Simulation summary

intermediate in the aqueous cleavage of the Si-Si bond of SiH(SiH3)2-SiH3 (a cluster model of silicon) by HF2⁻, no further explicit waters, etchant at 1 mol/L, direct path with no adduct; at this point: with the bond broken and a new group on the center
functional: ωB97M-V/SMD//B3LYP-D4
Si-Si WBO (bond to leaving group): 0.05
IAO charge on the central Si atom: 0.70 e
net atomic charge of the leaving Si from IAO population analysis: 0.00 e
Wiberg bond order of the new Si–F bond: 0.56

amorphous In-Ga-Zn oxide (In:Ga:Zn = 1:4:1), O atom (neighbours Ga at 1.85 Å (which has 4 O), Ga at 1.91 Å (4 O), Ga at 2.05 Å (4 O); 2.38 Å from the defect) at an O vacancy holding two H (charge 0; as two H on metals; the missing O was bonded to 3 Ga and 1 Zn; nearest metals Ga at 1.7 Å, Ga at 2.0 Å, Ga at 2.4 Å, Zn at 2.7 Å and Ga at 3.5 Å)
functional: HSE06 on r²SCAN geometries
remark: such values missed their lab check; a learned potential made the glass
¹⁷O C_Q: 6.54 MHz
electric field gradient asymmetry parameter: 0.59